rhombohedral Ga₅Al₂SbAs₆ (space group No. 160) | GFN1-xTB (tight binding) | lowest ω_opt(Γ) (< 0 if imaginary): 17.34 cm⁻¹
trigonal ordered Ga₀.₅In₀.₅Sb (space group No. 156) | LDA | lowest ω_opt(Γ) (< 0 if imaginary): 32.26 cm⁻¹
wurtzite gallium phosphide (space group No. 186), biaxial ε_∥ = +3%, (112̄0) plane | PBEsol | lowest ω_opt(Γ) (< 0 if imaginary): 79.02 cm⁻¹
Na (space group P63/mmc) | PET-OMAD-S (machine-learned potential) | lowest ω_opt(Γ) (< 0 if imaginary): 56.64 cm⁻¹
tetragonal ordered BaZr₀.₅Ti₀.₅O₃ (space group No. 123) | PET-MAD-S 1.6 (machine-learned potential) | lowest ω_opt(Γ) (< 0 if imaginary): -286.5 cm⁻¹
Ca₃PCl₃ perovskite | PBEsol | lowest ω_opt(Γ) (< 0 if imaginary): 67.93 cm⁻¹ | mean high-frequency relative permittivity: 4.633 | n_∞ (orientational average): 2.152 | extraordinary minus ordinary refractive index: 0.000
tetragonal copper indium diselenide (space group No. 115) | r²SCAN | lowest ω_opt(Γ) (< 0 if imaginary): 39.40 cm⁻¹
trigonal magnesium tin nitride (space group No. 156) | PBEsol | lowest ω_opt(Γ) (< 0 if imaginary): 126.5 cm⁻¹
trigonal GaAl₂P₃ (space group No. 156) | PBEsol | lowest ω_opt(Γ) (< 0 if imaginary): 79.93 cm⁻¹
monoclinic TiSi₂O₆ (space group No. 5), biaxial ε_∥ = +0.75%, (001) plane | rigid-ion Morse (force field) | lowest ω_opt(Γ) (< 0 if imaginary): 112.8 cm⁻¹
monoclinic In₂Ga₃AlN₆ (space group No. 8) | MACE-MPA-0 (machine-learned potential) | lowest ω_opt(Γ) (< 0 if imaginary): 85.87 cm⁻¹
orthorhombic Al₃P₂As (space group No. 44), uniaxial ε_[001] = +2%, ε_⊥ = 0 | PBEsol | lowest ω_opt(Γ) (< 0 if imaginary): 107.5 cm⁻¹ | mean high-frequency relative permittivity: 8.800
B2 PdAl (space group Pm-3m), +1% biaxial strain in the (110) plane | PBE | lowest ω_opt(Γ) (< 0 if imaginary): 204.3 cm⁻¹
trigonal SiNbN₂ (space group No. 156) | MACE-MPA-0 (machine-learned potential) | lowest ω_opt(Γ) (< 0 if imaginary): 163.6 cm⁻¹
B20 CoSi (space group P213), +2.4% biaxial strain in the (001) plane | GFN1-xTB (tight binding) | lowest ω_opt(Γ) (< 0 if imaginary): 151.7 cm⁻¹
trigonal CaMg₂Bi₂ (space group No. 164) | SevenNet-l3i5 (machine-learned potential) | lowest ω_opt(Γ) (< 0 if imaginary): 45.21 cm⁻¹